DFT results

TiBr3 (P-1) / r²SCAN+U+rVV10 / crystal density: 4.17 g/cm3 [observed: TiBr3 (phase not stated): density = 4.24 g/cm³ (293 K, pycnometry)]
KN2NaO6 (Pc) / r²SCANh / average volume per atom: 13.9 Å³/atom
niobium iron aluminum silicide Nb6Fe16Al4Si3 (I4/mmm) / r²SCAN / crystal density: 7.08 g/cm3 / energy relative to competing phases: 138 meV/atom / atomization energy per atom: 5.07 eV atom⁻¹ / density of states at the Fermi level: 0.70 per eV per atom
cesium manganese vanadium fluoride CsMnVF6 (Imma) / r²SCAN+U / largest local moment: 4.21 μB / μ0M: 0.00 T / energy by which FM order is favored over the best competing order: -4 meV per magnetic atom
hafnium bismuth sulfide Hf2BiS (P-3m1) / r²SCAN+rVV10 / crystal density: 11.34 g/cm3 / energy relative to competing phases: 118 meV/atom / atomization energy per atom: 5.64 eV atom⁻¹ / density of states at the Fermi level: 0.50 per eV per atom
LuBi2O4Cl (P4/mmm) / HSE06 / magnetic moment: 0.00 μB per atom
KSbSe2 (C2/c) / HSE06 / theoretical band gap: 1.70 eV
rubidium fluoride RbF2 (Pa-3) / r²SCAN (remark: the magnetic order is undecided) / largest local moment: 0.48 μB / μ0M: 0.17 T / energy by which FM order is favored over the best competing order: 0.0 meV per magnetic atom
Cs5I3Se (P4/mmm) / r²SCAN+rVV10 / crystal density: 4.30 g/cm3 / energy relative to competing phases: 73 meV/atom / atomization energy per atom: 2.79 eV atom⁻¹
NbCoGa8 intermetallic (Pm-3m) / r²SCAN / average volume per atom: 18.7 Å³/atom
CuGe2HO6 (Pmn21) / r²SCAN+rVV10 (remark: the magnetic order is undecided) / largest local moment: 1.06 μB / μ0M: 0.27 T / energy by which FM order is favored over the best competing order: 0.0 meV per magnetic atom
titanium indium tin nitride Ti4InSnN2 (P-6m2) / r²SCAN / E_f: -1.18 eV atom⁻¹
GdScWO6 (P321) / PBE0 / theoretical band gap: 5.43 eV
FO5Ru3 (Cmmm) / PBE / rigidity modulus: 85 GPa / E-modulus: 227 GPa
potassium silver copper oxide K3Ag2Cu2O8 (P-1) / r²SCAN / largest local moment: 0.12 μB / μ0M: 0.05 T / Fermi-level spin polarization magnitude: 100 % / energy by which FM order is favored over the best competing order: 28 meV per magnetic atom
Cl4H2Zn3 (C2) / HSE06 / theoretical band gap: 5.60 eV